DFT (PBEsol) run on calcium fluoride (CaF2) in P4_2/mnm, tetragonal finished: energy of formation = -3.89 eV per atom [experiment: CaF2 (Fm-3m): formation enthalpy -1215 kJ/mol (298.15 K)]
r2SCAN+SOC run on WHfTaC3 in Imm2 finished: energy of formation = -0.57 eV per atom
SG4 run on Pb3 Se2 Sn2 Te3 in R3m, rhombohedral finished: energy of formation = -0.39 eV per atom
vdW-DF3-opt1 run on As2 Cs1 Mg3 P1 Zn1 in Pmm2, orthorhombic finished: energy of formation = -0.64 eV per atom
vdW-DF-cx run on cesium lithium magnesium oxide (CsLiMgO2) in C2/m, monoclinic (remark: doubtful: it includes the strain energy of another functional's geometry) finished: energy of formation = -2.11 eV per atom
PET-MAD-S 1.6 (machine-learned potential) run on Br3 I2 Li1 Tl4 in C2/m, monoclinic finished: energy of formation = -1.11 eV per atom
OFR2 run on zirconium tungsten aluminum carbide (Zr3W2AlC2) in P3m1, trigonal (remark: doubtful: it includes the strain energy of another functional's geometry) finished: energy of formation = -0.27 eV per atom
r2SCAN meta-GGA run on ordered BaZn2CdAl0.5Ga0.5 in Amm2, orthorhombic finished: energy of formation = -0.27 eV per atom
DFT-LDA run on Zr6RhNi intermetallic in Pm-3, cubic finished: energy of formation = -0.22 eV per atom
rVV10 run on ordered InTe0.5Se0.5 in P-6m2, hexagonal finished: energy of formation = -0.37 eV per atom
WC run on Ag6InSn in Fm-3m (remark: doubtful: it includes the strain energy of another functional's geometry) finished: energy of formation = -0.03 eV per atom
DFT-LDA run on KAgAl2S4 in I-42m finished: energy of formation = -0.99 eV per atom
r2SCAN meta-GGA run on ordered CaSn0.5Ge0.5P2 in I-4, tetragonal finished: energy of formation = -0.61 eV per atom
SCAN run on InAlBSb3 in Pmn21 (remark: doubtful: it includes the strain energy of another functional's geometry) finished: energy of formation = 0.14 eV per atom
r2SCAN meta-GGA run on ordered Cs0.5Rb0.5CaBi in P4mm, tetragonal finished: energy of formation = -0.91 eV per atom
rSCAN run on lanthanum manganese silicide (LaMnSi) in P4/nmm, tetragonal (remark: doubtful: it includes the strain energy of another functional's geometry) finished: energy of formation = -0.51 eV per atom
MACE-MPA-0+D3(BJ) (machine-learned potential) run on SrAuBi in P63/mmc finished: energy of formation = -0.73 eV per atom
PET-OMat-S (machine-learned potential) run on TaPt3 intermetallic in Pm-3m, cubic finished: energy of formation = -0.57 eV per atom
r2SCAN meta-GGA run on Sc2InGaN4 in P4mm finished: energy of formation = -1.09 eV per atom
PET-OMAD-S (machine-learned potential) run on titanium molybdenum carbide (TiMoC) in Cm, monoclinic finished: energy of formation = -0.56 eV per atom
DFT (PBEsol) run on BeCdZnTe2Se in C2 finished: energy of formation = -0.42 eV per atom
DFT (PBEsol) run on lead lanthanum titanium oxide (PbLa2TiO6) in P2_1/c, monoclinic finished: energy of formation = -2.88 eV per atom
DFT (PBEsol) run on ordered MgS0.25Te0.75 in Pmm2, orthorhombic finished: energy of formation = -0.95 eV per atom
HSE06 hybrid DFT run on Ac1 Na1 Se2 Sr2 Te2 in P2/m, monoclinic finished: energy of formation = -1.92 eV per atom
HSE06 hybrid DFT run on ordered CuIn0.5Al0.5S0.5Se1.5 in P1, triclinic finished: energy of formation = -0.73 eV per atom
HSE06 hybrid DFT run on Ni2GaAl in P4/mmm (remark: doubtful: it includes the strain energy of another functional's geometry) finished: energy of formation = -0.58 eV per atom
LAK run on ScZrAl4 intermetallic in F-43m, cubic finished: energy of formation = -0.59 eV per atom
BLYP run on ScPtCu intermetallic in Cmcm, orthorhombic (remark: doubtful: it includes the strain energy of another functional's geometry) finished: energy of formation = -0.90 eV per atom
optPBE-vdW run on Hf3Cu intermetallic in P4/mmm, tetragonal finished: energy of formation = -0.09 eV per atom
PET-MAD-S 1.6+D3(BJ) (machine-learned potential) run on RbLiCdSe2 in I-4m2 finished: energy of formation = -1.24 eV per atom
r2SCAN meta-GGA run on In1 O3 Sb1 in R3m, rhombohedral finished: energy of formation = -1.55 eV per atom
r2SCAN meta-GGA run on niobium molybdenum silicide (NbMo2Si6) in C222, orthorhombic finished: energy of formation = -0.46 eV per atom